First-principles data

Pb2SSe in P4/nmm, (100) surface, 8.6 Å film; DFT (LDA); VBM depth below vacuum 4.8 eV
potassium indium sulfide (KInS2) in #122, (110) face, 5.1 Å slab; DFT-PBEsol; VBM depth below vacuum 5.1 eV
Ge2 O6 Ti1 in #5, (001) face, 5.8 Å slab; LAK; VBM depth below vacuum 7.5 eV
zinc cadmium sulfide (Zn2CdS3) in #36, (100) face, 5.9 Å slab; DFT-PBEsol; VBM depth below vacuum 6.5 eV
hexagonal zinc telluride in #186, (10-10) face, 3.8 Å slab; DFT-PBE; VBM depth below vacuum 5.4 eV [experiment: ZnTe (phase not stated): ionisation energy = 5.76 eV (photothreshold)]
GaS in R-3m, sheet, 1 layer; r2SCAN+D3(BJ); VBM depth below vacuum 6.5 eV [experiment: GaS (P63/mmc): ionisation energy = 6.5 eV]
Mo1 Se2 Te2 W1, 2D sheet; HSE06@PBE (remark: doubtful); VBM depth below vacuum 5.5 eV
β-InSe in P63/mmc, sheet, 2 layers; rev-vdW-DF2; VBM depth below vacuum 5.9 eV
strontium lead chloride (SrPbCl4), (11-20)-oriented film, parent-cubic {110} orientation, with a thickness of about 8 Å; DFT (LDA); VBM depth below vacuum 6.3 eV
Al1 As1 B1 Sb1 in #160, (11-20) face, 7.8 Å slab; DFT-PBE; VBM depth below vacuum 5.0 eV
Sn2SSe in R-3m, (11-20) surface, 4.1 Å film; DFT-PBEsol; VBM depth below vacuum 4.9 eV
plumbous bromide (PbBr2) in #186, 2D sheet, 3-layer; rev-vdW-DF2 (remark: doubtful); VBM depth below vacuum 7.1 eV
Ge1 O4 Sn1 in #14, (010) face, 4.9 Å slab; HSE06@PBE; VBM depth below vacuum 8.8 eV
zinc blende gallium mononitride, (110) face, 9.5 Å slab; PBE0@PBE; VBM depth below vacuum 7.0 eV [experiment: GaN (P63mc): ionisation energy = 7.5 eV (p-type; sum of electron affinity and band gap)]
Li3 P1 S2 Se2 in #42, (110) face, 8.7 Å slab; DFT-PBE; VBM depth below vacuum 5.9 eV
1T-stannic selenide, 2D sheet, 3-layer; HSEsol; VBM depth below vacuum 6.5 eV
zinc blende indium monobismuthide, (110) face, 9.7 Å slab; DFT-PBE; VBM depth below vacuum 4.1 eV
silver thallium telluride (AgTlTe) in #62, (010) face, 7.4 Å slab; HSE06@PBE; VBM depth below vacuum 5.1 eV
indium(II) sulfide (InS) in #194, 2D sheet, 4-layer; PBE+D3(BJ); VBM depth below vacuum 5.9 eV
KCdSb in P4/nmm, (100) surface, 11.9 Å film; RPBE; VBM depth below vacuum 3.0 eV
sodium lithium chloride (NaLiCl2) in #166, (11-20) face, 11.3 Å slab; DFT-PBEsol; VBM depth below vacuum 6.4 eV
hafnium(IV) silicate (HfSiO4) in #216, (110) face, 11.7 Å slab; DFT-PBEsol; VBM depth below vacuum 5.5 eV
GeSiCSn in R3m, (11-20) surface, 7.5 Å film; DFT-PBE; VBM depth below vacuum 4.5 eV
Pt1 S2 Se2 Sn1, 2D sheet; DFT-PBE; VBM depth below vacuum 5.4 eV
Cl3 Li2 N3 Na1 Sc3 in #8, (010) face, 10.0 Å slab; HSEsol; VBM depth below vacuum 5.2 eV
magnesium zinc selenide (MgZnSe2) in #156, (11-20) face, 6.1 Å slab; DFT-PBEsol; VBM depth below vacuum 6.0 eV
Bi1 Sb1 Se3 in #160, 2D sheet, 2-layer; PBEsol+D3(BJ) (remark: doubtful); VBM depth below vacuum 5.4 eV
bismuth tellurium iodide (BiTeI) in #156, 2D sheet, 2-layer; PBE+D4 (remark: doubtful); VBM depth below vacuum 5.1 eV
Al1 As2 Ga3 P2 in #8, (010) face, 7.9 Å slab; DFT-PBEsol; VBM depth below vacuum 5.3 eV
Hf3 Se5 Te1 in #146, 2D sheet, 2-layer; DFT (LDA) (remark: doubtful); VBM depth below vacuum 5.4 eV
Pb1 S1 Se1 Sn1 in #160, (11-20) face, 6.4 Å slab; r2SCAN+rVV10; VBM depth below vacuum 4.5 eV
stishovite (silicon(IV) oxide) in #136, (110) face, 6.0 Å slab; RPBE; VBM depth below vacuum 8.0 eV [experiment: SiO2 (amorphous): ionisation energy = 9.4 eV]